Relaxed structures from a DFT study of Cu on Al's site at the Al core of the 30° Shockley partial in AlAs (F-43m)

They can include metastable forms and reference structures, such as a clean host or a free molecule. Learned potentials proposed many of the starting structures, and made any amorphous part.

The defect in the perfect supercell (Al287As288Cu, charge +2, net moment 2 μB), relaxed in r2SCAN with forces of up to 0.27 eV/Å left:
576
Lattice="20.8685 -19.675 0 20.8685 19.675 0 0 0 16.0646" pbc="T T T"
Al 23.189 -16.4 0.001
As 23.186 -13.94 0.003
Al 18.552 -13.118 0
Al 25.506 -13.123 0.007
As 18.551 -10.658 0.001
As 25.501 -10.663 0.009
Al 13.913 -9.84 -0.001
Al 20.87 -9.837 0.004
Al 27.821 -9.846 0.017
As 13.914 -7.38 -0.001
As 20.872 -7.378 0.004
As 27.818 -7.387 0.015
Al 16.232 -6.559 0.002
Al 23.19 -6.557 0.007
Al 30.145 -6.575 0.031
As 9.275 -4.103 -0.001
As 16.232 -4.099 0.003
As 23.188 -4.099 0.005
As 30.143 -4.114 0.001
Al 11.593 -3.283 0.001
Al 18.55 -3.278 0.004
Al 25.505 -3.279 0.004
As 4.636 -0.824 -0.002
As 11.593 -0.822 0.003
As 18.549 -0.817 0.004
As 25.506 -0.821 0.001
Al 6.956 -0.007 0.001
Al 13.911 -0.003 0.004
Al 20.868 0.001 0.003
As 6.954 2.454 0.004
As 13.911 2.46 0.006
As 20.867 2.46 0.002
Al 9.272 3.268 0.007
Al 16.229 3.28 0.003
Al 23.186 3.279 -0.001
As 9.269 5.73 0.011
As 16.228 5.744 0.004
Al 11.588 6.537 0.015
Al 18.549 6.559 0
As 11.583 9.001 0.028
Al 13.89 9.837 0.015
Al 19.711 -16.396 2.006
As 19.709 -13.938 2.008
As 26.661 -13.944 2.015
Al 15.074 -13.119 2.005
Al 22.028 -13.119 2.011
As 15.073 -10.659 2.006
As 22.027 -10.659 2.012
As 28.975 -10.668 2.024
Al 17.392 -9.838 2.009
Al 24.345 -9.84 2.018
As 10.435 -7.382 2.005
As 17.393 -7.378 2.01
As 24.346 -7.381 2.016
As 31.287 -7.391 2.044
Al 12.754 -6.561 2.008
Al 19.711 -6.557 2.013
Al 26.662 -6.559 2.026
Al 33.603 -6.577 2.023
As 5.795 -4.104 2.004
As 12.754 -4.101 2.009
As 19.71 -4.097 2.013
As 26.666 -4.102 2.013
As 33.622 -4.115 2.001
Al 8.115 -3.285 2.007
Al 15.072 -3.281 2.01
Al 22.028 -3.278 2.013
Al 28.983 -3.286 2.012
Al 35.936 -3.281 1.997
As 1.157 -0.823 2.003
As 8.114 -0.825 2.009
As 15.071 -0.82 2.012
As 22.027 -0.819 2.012
As 28.985 -0.827 2.003
As 35.941 -0.823 2
Al 3.478 -0.005 2.007
Al 10.433 -0.007 2.011
Al 17.389 0.001 2.011
Al 24.345 0 2.009
Al 31.306 -0.024 1.994
Al 38.261 0 2.002
As 31.309 2.442 1.994
As 3.476 2.454 2.009
As 10.432 2.453 2.014
As 17.388 2.463 2.012
As 24.345 2.458 2.008
As 38.26 2.458 2.004
Al 5.794 3.271 2.012
Al 12.75 3.269 2.016
Al 19.708 3.28 2.01
Al 26.664 3.276 2.004
Al 33.623 3.273 2.001
As 12.75 5.731 2.022
As 19.707 5.74 2.008
As 26.665 5.735 2.004
As 33.623 5.734 2.002
Al 8.109 6.547 2.02
Al 15.065 6.551 2.012
Al 22.027 6.557 2.006
Al 28.983 6.552 2.002
As 15.065 9.017 2.021
As 22.025 9.017 2.002
As 28.985 9.012 2.003
Al 10.422 9.825 2.034
Al 17.382 9.838 1.999
Al 24.345 9.834 2.002
Al 31.303 9.833 2.005
As 17.351 12.298 1.977
As 24.341 12.293 1.999
Al 19.689 13.12 1.984
Al 26.663 13.112 2.002
As 19.701 15.575 1.996
Al 22.026 16.395 2
As 20.869 -17.217 4.014
Al 23.187 -16.399 4.017
As 16.233 -13.936 4.013
As 23.185 -13.94 4.019
Al 18.552 -13.116 4.016
Al 25.503 -13.122 4.023
As 11.596 -10.66 4.012
As 18.551 -10.657 4.017
As 25.502 -10.662 4.025
Al 13.914 -9.839 4.014
Al 20.869 -9.837 4.021
Al 27.817 -9.844 4.031
As 13.915 -7.379 4.016
As 20.871 -7.378 4.021
As 27.817 -7.384 4.033
Al 9.274 -6.563 4.013
Al 16.234 -6.558 4.019
Al 23.188 -6.557 4.026
Al 30.129 -6.561 4.044
As 9.274 -4.104 4.015
As 16.232 -4.098 4.019
As 23.189 -4.099 4.022
As 30.142 -4.103 4.019
As 37.098 -4.098 4.003
Al 4.636 -3.283 4.011
Al 11.593 -3.284 4.017
Al 18.55 -3.276 4.021
Al 25.506 -3.279 4.021
Al 32.459 -3.283 4.007
As 4.636 -0.825 4.014
As 11.593 -0.824 4.019
As 18.548 -0.815 4.021
As 25.507 -0.821 4.017
As 32.466 -0.825 4.006
As 39.419 -0.819 4.009
Al 0.001 0 4.012
Al 6.955 -0.006 4.017
Al 13.911 -0.004 4.02
Al 20.868 0.002 4.02
Al 27.824 -0.004 4.013
Al 34.783 0.001 4.007
As 6.954 2.453 4.019
As 13.911 2.456 4.024
As 20.867 2.461 4.019
As 27.826 2.455 4.011
As 34.783 2.459 4.009
Al 9.272 3.271 4.022
Al 16.227 3.278 4.02
Al 23.186 3.279 4.016
Al 30.145 3.268 4.005
Al 37.102 3.28 4.011
As 9.272 5.731 4.026
As 16.228 5.741 4.023
As 23.185 5.738 4.014
As 30.147 5.729 4.007
Al 11.588 6.549 4.029
Al 18.546 6.559 4.014
Al 25.505 6.555 4.012
Al 32.464 6.555 4.01
As 11.589 9.009 4.035
As 18.543 9.02 4.011
As 25.504 9.014 4.011
Al 13.904 9.831 4.03
Al 20.864 9.838 4.008
Al 27.824 9.831 4.011
As 13.911 12.288 4.027
As 20.852 12.297 3.997
As 27.823 12.291 4.011
Al 16.223 13.121 4.002
Al 23.179 13.117 4.002
As 23.183 15.574 4.008
Al 18.549 16.398 4.007
Al 19.712 -16.394 6.021
As 19.71 -13.936 6.023
As 26.664 -13.94 6.029
Al 15.075 -13.115 6.021
Al 22.029 -13.117 6.026
As 15.075 -10.656 6.023
As 22.028 -10.658 6.029
As 28.982 -10.662 6.035
Al 10.435 -9.842 6.02
Al 17.394 -9.835 6.025
Al 24.345 -9.84 6.032
As 10.434 -7.382 6.021
As 17.396 -7.376 6.028
As 24.348 -7.38 6.035
As 31.301 -7.382 6.042
Al 12.753 -6.561 6.024
Al 19.715 -6.555 6.031
Al 26.663 -6.558 6.039
Al 33.613 -6.553 6.024
As 5.795 -4.104 6.019
As 12.753 -4.101 6.026
As 19.711 -4.096 6.029
As 26.667 -4.101 6.03
As 33.624 -4.097 6.011
Al 8.115 -3.284 6.022
Al 15.071 -3.28 6.027
Al 22.03 -3.277 6.03
Al 28.982 -3.279 6.026
Al 35.942 -3.274 6.01
As 1.161 -0.82 6.019
As 8.115 -0.825 6.025
As 15.071 -0.819 6.029
As 22.029 -0.819 6.027
As 28.986 -0.821 6.022
As 35.943 -0.817 6.013
Al 3.48 -0.002 6.022
Al 10.433 -0.005 6.027
Al 17.388 0.004 6.029
Al 24.347 0 6.025
Al 31.302 0.001 6.012
Al 38.262 0.004 6.016
As 3.478 2.457 6.024
As 10.433 2.454 6.03
As 17.387 2.467 6.032
As 24.347 2.458 6.023
As 31.306 2.458 6.016
As 38.261 2.461 6.019
Al 5.796 3.275 6.027
Al 12.75 3.274 6.031
Al 19.707 3.281 6.026
Al 26.666 3.276 6.02
Al 33.624 3.281 6.016
As 12.751 5.734 6.035
As 19.705 5.742 6.025
As 26.666 5.734 6.02
As 33.624 5.739 6.019
Al 8.112 6.553 6.032
Al 15.066 6.556 6.032
Al 22.026 6.559 6.021
Al 28.986 6.55 6.017
As 15.07 9.015 6.036
As 22.022 9.018 6.018
As 28.985 9.01 6.019
Al 10.429 9.833 6.039
Al 17.387 9.839 6.021
Al 24.344 9.836 6.018
As 17.392 12.298 6.006
As 24.339 12.294 6.012
Al 19.709 13.121 6.011
Al 26.662 13.113 6.017
As 19.711 15.578 6.012
Al 22.03 16.398 6.017
As 20.872 -17.214 8.029
Al 23.19 -16.396 8.031
As 16.235 -13.933 8.028
As 23.189 -13.937 8.034
Al 18.554 -13.114 8.031
Al 25.507 -13.119 8.036
As 11.595 -10.659 8.029
As 18.554 -10.655 8.034
As 25.508 -10.659 8.039
Al 13.914 -9.838 8.03
Al 20.873 -9.836 8.037
Al 27.825 -9.841 8.042
As 13.914 -7.378 8.032
As 20.877 -7.376 8.041
As 27.832 -7.381 8.046
Al 9.273 -6.563 8.028
Al 16.233 -6.557 8.034
Al 23.197 -6.556 8.044
Al 30.147 -6.556 8.047
As 9.274 -4.103 8.031
As 16.232 -4.097 8.036
As 23.191 -4.098 8.039
As 30.148 -4.099 8.034
As 37.106 -4.094 8.014
Al 4.64 -3.281 8.028
Al 11.593 -3.282 8.033
Al 18.549 -3.276 8.036
Al 25.508 -3.278 8.038
Al 32.461 -3.269 8.01
As 4.639 -0.822 8.03
As 11.593 -0.822 8.035
As 18.549 -0.815 8.037
As 25.508 -0.821 8.034
As 32.466 -0.814 8.019
As 39.423 -0.816 8.023
Al 0.005 0.003 8.026
Al 6.957 -0.003 8.032
Al 13.911 -0.001 8.037
Al 20.868 0.002 8.035
Al 27.825 -0.001 8.03
Al 34.785 0.008 8.018
As 6.957 2.456 8.035
As 13.91 2.461 8.04
As 20.868 2.462 8.034
As 27.826 2.457 8.029
As 34.785 2.464 8.023
Al 9.274 3.275 8.036
Al 16.226 3.285 8.042
Al 23.187 3.28 8.031
Al 30.144 3.275 8.025
Al 37.104 3.284 8.025
As 9.274 5.736 8.039
As 23.186 5.739 8.029
As 30.146 5.734 8.028
As 16.225 5.752 8.047
Al 11.59 6.556 8.04
Al 18.547 6.561 8.035
Al 25.506 6.556 8.027
Al 32.464 6.557 8.026
As 11.593 9.017 8.045
As 18.545 9.021 8.031
As 25.504 9.015 8.026
Al 13.907 9.842 8.041
Al 20.867 9.839 8.028
Al 27.824 9.832 8.026
As 13.921 12.299 8.017
As 20.868 12.297 8.019
As 27.821 12.292 8.026
Al 16.235 13.124 8.013
Al 23.189 13.118 8.024
As 23.189 15.575 8.024
Al 18.557 16.402 8.019
Al 19.716 -16.391 10.036
As 19.714 -13.933 10.039
As 26.667 -13.938 10.044
Al 15.075 -13.116 10.036
Al 22.034 -13.115 10.041
As 15.074 -10.656 10.039
As 22.034 -10.655 10.045
As 28.988 -10.658 10.049
Al 10.434 -9.841 10.036
Al 17.394 -9.836 10.041
Al 24.354 -9.837 10.047
As 10.434 -7.381 10.038
As 17.393 -7.376 10.043
Al 12.752 -6.561 10.04
Al 19.712 -6.555 10.045
Al 33.642 -6.543 10.026
As 5.797 -4.102 10.036
As 12.753 -4.1 10.041
As 19.71 -4.096 10.044
As 26.673 -4.099 10.049
As 33.631 -4.086 10.011
Al 8.116 -3.282 10.039
Al 15.071 -3.28 10.043
Al 22.028 -3.277 10.046
Al 28.99 -3.279 10.041
Al 35.95 -3.266 10.016
As 1.163 -0.818 10.034
As 8.116 -0.822 10.041
As 15.071 -0.818 10.045
As 22.028 -0.818 10.043
As 28.987 -0.821 10.04
As 35.947 -0.809 10.024
Al 3.483 0 10.037
Al 10.434 -0.003 10.043
Al 17.389 0.002 10.045
Al 24.346 0.001 10.042
Al 31.303 -0.004 10.027
Al 38.267 0.008 10.028
As 3.48 2.459 10.04
As 10.434 2.46 10.045
As 17.389 2.465 10.047
As 24.347 2.459 10.039
As 31.307 2.457 10.036
As 38.264 2.466 10.033
Al 5.799 3.277 10.042
Al 12.751 3.28 10.048
Al 19.709 3.281 10.042
Al 26.665 3.278 10.037
Al 33.624 3.28 10.03
As 19.708 5.741 10.042
As 26.665 5.736 10.036
As 33.624 5.739 10.036
Al 8.116 6.556 10.046
Al 22.028 6.559 10.037
Al 28.984 6.553 10.035
As 22.026 9.018 10.036
As 28.984 9.013 10.036
Al 17.387 9.844 10.041
Al 24.346 9.836 10.034
As 17.397 12.302 10.018
As 24.344 12.295 10.033
Al 19.717 13.123 10.029
Al 26.665 13.113 10.035
As 19.716 15.58 10.025
Al 22.036 16.399 10.031
As 24.366 -7.377 10.056
As 31.323 -7.375 10.053
Al 26.69 -6.554 10.057
As 12.75 5.746 10.051
Al 15.062 6.574 10.059
As 15.059 9.051 10.065
Al 10.435 9.84 10.051
As 20.873 -17.212 12.045
Al 23.193 -16.395 12.047
As 16.234 -13.935 12.045
Al 18.555 -13.116 12.047
As 11.595 -10.66 12.045
As 18.553 -10.656 12.049
Al 13.913 -9.839 12.046
As 13.913 -7.379 12.048
Al 9.274 -6.562 12.046
As 9.275 -4.102 12.047
As 37.113 -4.086 12.02
Al 4.64 -3.281 12.044
Al 11.593 -3.282 12.049
Al 32.481 -3.288 12.024
As 4.639 -0.821 12.046
As 25.507 -0.82 12.05
As 32.471 -0.819 12.04
As 39.425 -0.813 12.037
Al 0.01 0.005 12.041
Al 6.958 -0.003 12.048
Al 27.824 -0.001 12.047
Al 34.788 0.003 12.032
As 27.825 2.457 12.046
As 34.785 2.464 12.04
Al 23.187 3.279 12.047
Al 30.143 3.273 12.043
Al 37.106 3.281 12.041
As 23.186 5.738 12.046
As 30.145 5.733 12.044
Al 18.55 6.561 12.05
Al 25.505 6.557 12.044
Al 32.463 6.555 12.043
As 18.547 9.022 12.047
As 25.505 9.016 12.043
Al 20.867 9.838 12.043
Al 27.824 9.833 12.043
As 20.864 12.297 12.04
As 27.824 12.293 12.044
Al 16.228 13.131 12.018
Al 23.187 13.116 12.042
As 23.187 15.575 12.041
Al 18.567 16.406 12.031
As 23.192 -13.934 12.05
Al 25.512 -13.117 12.052
As 25.513 -10.655 12.057
Al 20.873 -9.836 12.051
Al 27.837 -9.837 12.057
As 20.874 -7.376 12.053
As 27.866 -7.377 12.077
Al 16.232 -6.558 12.05
Al 23.193 -6.556 12.056
Al 30.212 -6.553 12.081
As 16.232 -4.098 12.051
As 23.19 -4.097 12.053
As 30.158 -4.097 12.054
Al 18.549 -3.277 12.052
Al 25.507 -3.278 12.054
As 11.594 -0.82 12.051
As 18.55 -0.817 12.052
Al 13.911 -0.002 12.053
Al 20.868 0.001 12.051
As 6.958 2.459 12.051
As 13.912 2.463 12.054
As 20.868 2.461 12.05
Al 9.276 3.277 12.053
Al 16.229 3.283 12.054
As 9.276 5.741 12.056
As 16.228 5.749 12.057
Al 11.592 6.562 12.06
As 11.591 9.033 12.067
Al 13.893 9.893 12.084
As 13.889 12.382 12.074
Cu 33.636 -6.577 14.048
As 33.641 -4.167 14.009
Al 35.946 -3.29 14.024
As 35.938 -0.821 14.041
Al 31.303 -0.014 14.048
Al 38.268 -0.004 14.046
Al 33.623 3.274 14.05
As 17.37 12.301 14.036
Al 19.701 13.119 14.044
As 19.706 15.577 14.045
Al 22.031 16.396 14.049
Al 19.714 -16.398 14.053
As 19.71 -13.937 14.056
As 26.667 -13.936 14.062
Al 15.074 -13.119 14.053
Al 22.032 -13.118 14.058
As 15.073 -10.658 14.055
As 22.03 -10.658 14.06
As 28.982 -10.656 14.072
Al 17.393 -9.838 14.057
Al 24.351 -9.838 14.063
As 10.434 -7.381 14.054
As 17.393 -7.378 14.058
As 24.354 -7.379 14.063
As 31.371 -7.372 14.124
Al 12.753 -6.561 14.056
Al 19.711 -6.557 14.06
Al 26.676 -6.556 14.068
As 5.796 -4.103 14.053
As 12.753 -4.1 14.057
As 19.71 -4.097 14.06
As 26.669 -4.099 14.061
Al 8.116 -3.283 14.055
Al 15.072 -3.28 14.059
Al 22.028 -3.278 14.061
Al 28.987 -3.284 14.059
As 1.16 -0.82 14.051
As 8.115 -0.823 14.057
As 15.072 -0.819 14.06
As 22.028 -0.819 14.059
As 28.984 -0.825 14.054
Al 3.482 -0.002 14.054
Al 10.434 -0.005 14.059
Al 17.389 0.001 14.06
Al 24.346 0 14.057
As 3.48 2.459 14.057
As 10.434 2.458 14.062
As 17.389 2.464 14.06
As 24.346 2.459 14.056
As 31.306 2.45 14.051
As 38.259 2.457 14.05
Al 5.8 3.275 14.059
Al 12.751 3.275 14.063
Al 19.709 3.28 14.058
Al 26.664 3.277 14.053
As 12.751 5.742 14.066
As 19.708 5.74 14.057
As 26.665 5.736 14.053
As 33.623 5.735 14.052
Al 8.121 6.551 14.066
Al 15.066 6.565 14.064
Al 22.027 6.558 14.054
Al 28.983 6.553 14.052
As 15.061 9.036 14.069
As 22.026 9.017 14.052
As 28.984 9.013 14.052
Al 10.443 9.835 14.087
Al 17.386 9.841 14.054
Al 24.346 9.835 14.051
Al 31.302 9.833 14.053
As 24.343 12.294 14.05
Al 26.665 13.113 14.052
As 37.086 -4.099 16.047
Al 32.475 -3.343 16.038
As 32.473 -0.856 16.041
As 13.818 12.301 16.042
Al 16.171 13.12 16.016
As 20.868 -17.218 16.062
As 16.232 -13.94 16.061
As 11.595 -10.661 16.061
Al 9.274 -6.563 16.062
Al 4.638 -3.283 16.06
As 39.416 -0.822 16.057
Al 0.002 -0.002 16.06
Al 27.823 -0.003 16.062
Al 34.784 -0.012 16.056
As 27.824 2.455 16.061
As 34.782 2.452 16.056
Al 30.142 3.271 16.058
Al 37.102 3.274 16.06
As 23.186 5.738 16.062
As 30.145 5.732 16.059
Al 25.505 6.556 16.061
Al 32.462 6.554 16.06
As 18.545 9.019 16.06
As 25.505 9.015 16.059
Al 20.866 9.836 16.059
Al 27.824 9.833 16.06
As 20.858 12.295 16.052
As 27.824 12.292 16.06
Al 23.183 13.115 16.056
As 23.183 15.573 16.058
Al 18.548 16.395 16.051
